## unsupported 6-cation-layer Hf₀.₅Zr₀.₅O₂ (1̄11) slab cleaved from the monoclinic P21/c phase, Hf/Zr planar ordering, bare, 2 Sc_Hf and 1 V_O per 44 Å² cell, dopants in the central layers
LDA on r²SCAN+rVV10 geometries results
remark: not checked against measurements
E_sol(Sc), bixbyite Sc₂O₃ consumed, monoclinic HfO₂ released: 0.790 eV per Sc
magnitude of the change in the vacuum-level step ΔE_vac due to doping: 0.15 eV

## a-InGaZnO₄ (6.9 OH/nm²), band of the symmetric C-H stretch of CH3 bonded to Sn (3 modes per cell) at the reacting site before the step O-SnMe3* + H2O → O-SnMe2(OH)* + CH4 (earlier: SnMe4 binds at O-H and loses Me as CH4), in-plane cell area of 1.2 nm²
DFT-PBEsol results
remark: such values missed their lab check in r2SCAN+rVV10; one small patch, and a learned potential made the glass
intensity-weighted mean harmonic frequency: 2948 cm⁻¹

## decomposition of adsorbed CH₃N(CH₃)NH to adsorbed N(CH₃)₂ and adsorbed NH on Hf/N-terminated HfN(100)
harmonic transition-state theory on optB88-vdW//rev-vdW-DF2 results
remark: the same calculation in rev-vdW-DF2 missed its lab check on barriers
base-10 logarithm of the forward reaction rate constant in s⁻¹ at 200 °C: 6.9
base-10 logarithm of the forward reaction rate constant in s⁻¹ at 300 °C: 8.1
base-10 logarithm of the forward reaction rate constant in s⁻¹ at 400 °C: 9.0
log10 of the reverse rate coefficient in s⁻¹ per surface site at 300 °C, for unit coverages of the reacting species: -5.4

## surface reaction BH₃_ads → BH₂_ads + H_ads on Mo(321) with 6.3 × 10¹⁴ cm⁻² of preadsorbed I, in-plane cell area 1.11 nm²
RPBE//rev-vdW-DF2 results
intrinsic activation energy of the surface step, from the adsorbed reactant: 0.42 eV
reverse activation energy relative to the separately adsorbed products: 0.80 eV
change in transition-state energy from the clean surface, with both energies relative to the gas: 1.06 eV

## In-Ga-Zn oxide (amorphous, 5:1:3 metal atomic ratio), In atom (bonded to 5 O; 2.97 Å from the defect) at two interstitial H from a split H2 (charge 0; as one H on metal and a hydroxyl; the metals nearest to either H are Zn at 1.7 Å, Zn at 2.0 Å, In at 2.5 Å, In at 2.6 Å and In at 2.6 Å)
LAK on r²SCAN geometries results
remark: such values missed their lab check, which had only other elements; a learned potential made the glass
¹¹⁵In quadrupolar coupling constant C_Q: 123 MHz

## nitrogen incorporated in place of oxygen in an amorphous In-Ga-O network (In-to-Ga ratio of 1 to 5), mean of 6 sites, coordination of the replaced O: 1 In + 2 Ga
DFT-HSE06 results
remark: a learned potential made the glass; not checked against measurements, and a related check on crystals missed; a single hole may be bound too weakly
(0/+) CTL below the CBM: 1.39 eV
(−/0) CTL below the CBM: 1.11 eV
(0/+) CTL above the VBM: 1.69 eV
(−/0) CTL above the VBM: 1.98 eV

## monoclinic zirconium dioxide [P2₁/c, no. 14], F_{O}-Si_{Zr}, charge 0, spin 1/2, on the O site with 4 Zr at a mean 2.21 Å, about C1 symmetry, nucleus: F with 3 Zr at 2.21 to 2.33 Å and 1 O at 2.48 Å, part of the defect, 2.76 Å from the atom with the most spin
r²SCAN on HSE06 geometries results
remark: this charge is never the stable one; in a test radical the isotropic part was over 25% off the all-electron value
¹⁹F isotropic hyperfine interaction A_iso: 300 MHz
anisotropic ¹⁹F hyperfine constant b (A∥ = a + 2b): 33.9 MHz

## a-In-Zn-O (cation ratio In:Zn = 1:3), O atom (bonded to 1 In and 3 Zn; to 1 In and 2 Zn without the defect; 3.98 Å from the defect) at interstitial H (charge -1; as a hydroxyl; nearest metals Zn at 2.3 Å, Zn at 2.4 Å, Zn at 2.5 Å, Zn at 2.5 Å and Zn at 2.5 Å)
DFT-r2SCAN results
remark: not checked against measurements; a learned potential made the glass; it may ionize in a larger cell; metals trap two of the electrons, and in HSE06 such forms are almost never as stable as charge +1; without the cell's charged background, about 0.2 eV higher per unit of positive charge; with the core hole its sign may differ
O 1s XPS binding energy shift (initial-state approximation) referenced to the mean of all O sites in the defect-free film: -0.26 eV
initial-state O 1s core-level shift (CLS) from the same atom's binding energy in the pristine structure: 0.07 eV

## a-In-Zn-O (cation ratio In:Zn = 1:2), Zn atom (bonded to 4 O; 2.75 Å from the defect) at an O vacancy holding two H (charge 0; as two H on metals; the missing O was bonded to 1 In and 3 Zn; nearest metals Zn at 1.8 Å, In at 1.8 Å, Zn at 2.2 Å, Zn at 2.7 Å and In at 3.2 Å)
DFT-r2SCAN results
remark: not checked against measurements; a learned potential made the glass; with the core hole its sign may differ
Zn 1s XPS binding energy shift (initial-state approximation) referenced to the mean of all Zn sites in the defect-free film: 0.14 eV
initial-state Zn 1s core-level shift (CLS) from the same atom's binding energy in the pristine structure: 0.12 eV

## the gas-phase oxidative addition Ru(Me-amd)2(CO) + CH4 → RuH(Me-amd)2(CH3)(CO), Me-amd: N,N'-dimethylacetamidinate
PW6B95-D3(BJ)//ωB97X-D3(BJ) results
remark: the same calculation in ωB97M-V missed its lab check on activation energies; one step's saddle wasn't found in DFT
enthalpy change at 298 K from the separated reactants to the singlet activated complex of step 2 of 2: 121.5 kJ mol⁻¹

## gaseous PMe2(NiPr2), name: (diisopropylamino)dimethylphosphine
binary-encounter-Bethe (BEB) theory on Hartree-Fock orbitals with an ωB97M-V threshold results
remark: not checked against measurements
total electron-impact ionization cross section at 50 eV: 25.9 Å²
total electron-impact ionization cross section at 70 eV: 27.5 Å²
total electron-impact ionization cross section at 100 eV: 26.6 Å²
total electron-impact ionization cross section at 200 eV: 21.0 Å²
total electron-impact ionization cross section at 500 eV: 12.2 Å²
total electron-impact ionization cross section at 1000 eV: 7.37 Å²

## cleavage of Ge–O in Ge(GeH₃)(OH)₂–OGeH₃ by OH⁻ (aq.), native Ge oxide cluster model, 3 extra explicit H2O, [etchant] = 1 M, associative pathway
LC-ωPBE-D3(BJ)/SMD//B3LYP-D4 results
remark: this method missed its lab check
ΔG‡ at 25 °C (maximum rise in G from the reactants or any prior minimum): 40.1 kJ mol⁻¹
base-10 logarithm of the per-bond Eyring rate in s⁻¹ at 25 °C and an etchant concentration of 1 mol L⁻¹: 5.8